First-principles data

N_O defect in a-Ga-Zn-O (Ga/Zn = 1/2), on O site, pre-defect bond distances 1.89 Å to Ga and 1.96/2.01/2.02 Å to Zn by DD-PBE0 (remark: a learned potential made the glass; not checked against measurements, and a related check on crystals missed; one site in one model) → trap depth E_c − E_t (-/+) 1.35 eV, trap level E_t − E_v (-/+) 2.67 eV
(110) face of bare tungsten, ordered monolayer of the amine C18H39N (R-NH2 → RNH2*, R = octadecyl), grafting density 4.04 molecules/nm², 2 per simulation cell by optB88-vdW on rev-vdW-DF2 geometries (remark: this kind of calculation missed its lab check; such changes were mostly too negative; noisy by about 0.05 eV) → work function change upon coating -2.71 eV
Zn-doped Ir(111) (one substitutional dopant, site 2.2 Å below the surface) by rev-vdW-DF2 (remark: this method missed its lab check on pure metals) → substitution energy of Zn for Ir relative to bulk Zn and bulk Ir -0.20 eV, solute segregation energy (zero at the corresponding site 4.4 Å deep, negative where this site is more stable) -0.39 eV
the reaction CH2* + O* → CH* + OH* on Ru(10-11) by rev-vdW-DF2 (remark: this method missed its lab check) → activation energy relative to the separately adsorbed reactants 1.05 eV
am-SiO₂ with a surface OH concentration of 4.1 per nm², O atom (in a molecule with no bond to the surface; bonded to C; accepting 2 H bonds from O) of intact adsorbed hexafluoroacetylacetone (enol), areal coverage of 0.69 per square nanometer by HSE06 ΔSCF on r2SCAN+rVV10 geometries (remark: its lab check passed, but had no case like this; one small patch, and a learned potential made the glass; the surface is metastable, as it has a lower form) → binding energy E_b of the oxygen 1s level with respect to the vacuum level of the surface without adsorbates (calibrated to one measured line) 538.44 eV, E_B(O 1s) − E_B(substrate O 1s) 0.27 eV
reaction Ru(C6H6)(chd)(g) + SiCl4(g) + H2(g) → RuSi(s) + 2 C6H6(g) + 4 HCl(g), chd: 1,3-cyclohexadiene by CCSD(T) with measured sublimation enthalpies and rev-vdW-DF2's formation energy of the solid → ΔH_r at 298 K 0.83 eV
gaseous W(CO)2(NH3), name: amminedicarbonyltungsten by B2GP-PLYP-D3(BJ)//ωB97X-D3(BJ) → E_el(S = 0) − E_el(S = 1) 0.08 eV
cobalt metal in P6₃/mmc, #194, (0001) cleavage with Mo replacing Co atoms at the fracture plane, molybdenum sheet concentration 4.78/nm², equivalent to 1 in every 4 primitive planar cells, neutral supercell, split at an interlayer distance of 1.98 Å by r2SCAN+rVV10 on rescaled PBEsol geometries (remark: not checked against measurements) → change in work of separation per Mo solute atom vs. the undoped crystal, without surface relaxation 0.03 eV, maximum traction under rigid separation (estimated at the PBEsol peak-traction opening) 35.7 GPa, relative change in cohesive strength vs. the pure crystal (estimated at the separation where the PBEsol traction peaks) -3.1 %
unsupported 8-cation-layer (011) slab cleaved from ferroelectric o-ZrO₂ (Pca21), c-axis polarization, 38 Å² cell, 3 H₂O added to each surface, 1 H⁺ relocated from the positively poled to the negatively poled surface by PBEsol on r2SCAN+rVV10 geometries (remark: not checked against measurements) → surface energy per unit area (mean of both faces, relative to the crystal and free H2O at 0 K) -0.23 J m-2, formation energy relative to monoclinic P21/c bulk and gas-phase H₂O at 0 K -16.6 meV per cation, parent-crystal ΔE vs. bulk monoclinic (P21/c) 52.3 meV per cation
lone potassium atom on a free-standing one-layer 1T-PtSe₂ membrane with one missing Se atom in the top face by HSE06+rVV10 on r2SCAN+rVV10 geometries (remark: the same calculation in r2SCAN+rVV10 missed its lab check) → binding strength at the deepest site, measured from the isolated atom (positive if bound) 2.99 eV, energy change from an adatom on the pristine sheet to the most stable site -1.06 eV
dissociation of an isolated GeF₂Br molecule into GeFBr and F⁻ upon capture of a free electron by ωB97M-V//ωB97X-D3(BJ) (remark: not checked against measurements) → thermodynamic threshold (T = 0 K) -0.28 eV
Si₀.₅Ge₀.₅(100) (2×1) reconstruction with one Cl on each atom of the dimers, etch step (*Ge)2GeCl2 + HCl(g) → (*Ge)GeCl3 + *GeH (HCl breaking the Ge-Ge back bond; once the site has reacted with 1 Cl2), at a site where one Ge atom starts bonded to Cl at 2.14, Cl at 2.25, Ge at 2.43, Ge at 2.53 Å, 1.22 nm² cell by HSE06-D3(BJ)//r2SCAN+rVV10 (remark: not checked against measurements; includes the strain of a crowded layer; one random arrangement of the alloy) → ΔE_ads before reaction (negative if bound) -0.29 eV, reaction energy ΔE_r from the isolated reactants to the product -0.66 eV
otherwise H-saturated Si(001)(2×1), reaction SiCl3* + H* → SiCl2* + HCl(g) (elimination from an adsorbed fragment; the group's Cl leaves with the other site's H, and its Si atom bonds to that site) at the two atoms of one dimer (Si-SiCl3 and Si-H), cell cross-section 2.36 nm² parallel to the surface by transition-state theory on RPBE//r2SCAN+rVV10 (remark: not checked against measurements) → decadic logarithm of the kinetic constant for passing over the barrier, k in s⁻¹, at 400 °C -6.1, decadic logarithm of the kinetic constant for passing over the barrier, k in s⁻¹, at 600 °C -1.6, decadic logarithm of the kinetic constant for passing over the barrier, k in s⁻¹, at 800 °C 1.3, decadic logarithm of the kinetic constant for passing over the barrier, k in s⁻¹, at 1000 °C 3.2
clean Si₀.₇₅Ge₀.₂₅(001)-(2×1) surface, pseudomorphically strained to Si (−1.0% strain), reaction Si2H6(g) → Si2H5* + H* (dissociative adsorption; Si2H5 goes to the Ge atom and H to the Si atom) at the two atoms of one dimer (bare Si and bare Ge), cell cross-section 2.36 nm² parallel to the surface by transition-state theory on rev-vdW-DF2//r2SCAN+rVV10 (remark: r2SCAN+rVV10 missed its lab check on barriers; one random arrangement of the alloy) → log10 of the rate coefficient in s⁻¹ for crossing the barrier out of the adsorbed state at 800 °C 9.9, log10 of the rate coefficient in s⁻¹ for crossing the barrier out of the adsorbed state at 1000 °C 10.2
water attack in the aqueous phase that breaks the Si–Si bond of SiH₂-Si on a (100)-type edge of a ten-atom silicon cage passivated with hydrogen, in neat water with 3 additional explicit waters, direct route without adduct formation by ωB97M-V/C-PCM//B3LYP-D4 (remark: this method missed its lab check; the change with temperature is unreliable; rough, as its top isn't a saddle) → log10(k_Eyring/s⁻¹) per bond at 80 °C in pure water -8.3, log10(k_Eyring/s⁻¹) per bond at 160 °C in pure water -5.9
iron–rhenium neutral-atom pair in isolation, lowest electronic state found, unrestricted calculation by scalar-relativistic r2SCAN → ⟨S²⟩ at 1.3 Å 3.77, ⟨S²⟩ at 1.4 Å 3.78, ⟨S²⟩ at 1.5 Å 3.79, ⟨S²⟩ at 1.6 Å 3.80, ⟨S²⟩ at 1.8 Å 3.81, ⟨S²⟩ at 2 Å 15.87
SiO₂ glass with six Si atoms per OH group (represented by Si₃₆O₇₅H₆), reaction Si-OH + HCl → Si-Cl + H2O of one molecule with one Si-OH bond, at one 1.62 Å bond picked for a low product, with the attacked Si bonded to 4 O, and the leaving O to 1 H and 1 Si at an angle of 124° to the bond, in the product by r2SCAN+rVV10 (remark: the glass is a bond-switching model) → net Bader charge of the silicon atom under attack 3.20 e, partial charge (Bader) on the molecule's Cl -0.75 e
the gas-phase dissociative electron attachment e⁻ + ZnMePh → ZnMe + Ph⁻ by r2SCAN-D4//ωB97X-D3(BJ) (remark: not checked against measurements) → thermodynamic threshold (T = 0 K) 2.44 eV
W(110)/m-HfO₂(010)/W(110) stack with 5.6 extra O atoms per nm², O atom (bonded to 3 W at 2.06 to 2.23 Å and 1 Hf at 2.06 Å; 1.2 Å outside the electrode's outer plane) in a stack by DFT (r2SCAN) (remark: one small model of the interface) → Bader atomic charge Q_B(O) in the electronic ground state -1.29 e
native copper oxide modeled as Cu₂O(100) with 5.6 bridging OH nm⁻², reaction O-[C6H11]* + HfCl4 → O-HfCl3* + [C6H11]Cl at a full inhibitor layer of 3-hexyne (bound by hexyne + H* → C6H11*; 2.8 per nm²), less one molecule per cell,, cell footprint 1.43 nm² by r2SCAN+rVV10 (remark: not checked against measurements; a higher saddle may lie on the way; a surface atom is drawn up, over an unknown barrier; an unconfirmed saddle; other bonds change too) → ΔE‡ relative to the separated reactants 2.19 eV, transition-state energy relative to the adsorbed state 3.62 eV
tantalum(IV) carbide in Fm3̄m, #225, vacancy-mediated migration of Ag, Ta-site substitutional–vacancy pair, vacancy also on the Ta site by RPBE on r2SCAN geometries (remark: not checked against measurements) → vacancy–solute binding energy, positive for attraction -0.10 eV
aluminium nitride in P6₃mc, #186, 1/3[11̄00](0001) slip, glide-set plane, compressed 3% along the slip-plane normal, with the work term of that constant normal stress included in the energy by HSE06 on r2SCAN geometries (remark: not checked against measurements) → γ_us (normal relaxation only) 2812 mJ/m², γ-surface energy at the full slip vector, atoms relaxed only perpendicular to the slip plane 338 mJ/m²
amorphous multicomponent oxide with In, Ga and Zn cations in a mole ratio of 3:1:2, O atom (bonded to 2 Ga and 1 Zn at 1.82 to 2.00 Å), sample 2, generated by quenching, no defect introduced by DFT (r2SCAN) (remark: such values missed their lab check; a learned potential made the glass) → ¹⁷O QCC (C_Q) 5.50 MHz, EFG asymmetry parameter η 0.16
gaseous Ni(OMe), name: methoxonickel by ωB97M-V//ωB97X-D3(BJ) → Ni 3d character of the vertically ionized orbital 63 %, Ni 4s character of the vertically ionized orbital 32 %, root-mean-square orbital radius r_rms of the electron removed by vertical ionization 1.2 Å